polar orthorhombic Hf0.5Zr0.5O2 (space group Pca2_1) with 6.25% of the cations replaced by La and 6.25% by Ta, clamped to the polar phase's (001) plane at 0% biaxial strain, in its own lowest orientation, one quasi-random Hf14Zr14La2Ta2O64 cell
functional: r²SCAN+rVV10
average AIM (Bader) charge of La: 2.15 e
average AIM (Bader) charge of Hf: 2.73 e
average AIM (Bader) charge of Zr: 2.69 e
average AIM (Bader) charge of Ta: 3.03 e
average AIM (Bader) charge of O: -1.35 e

Ga2O3 bulk phase (space group C2/m), etch reaction 1/2 Ga2O3(s) + 3 iPrOH(g) → Ga(OiPr)3(g) + 1.5 H2O(g)
functional: r²SCAN+rVV10
net reaction energy per atom removed: 1.88 eV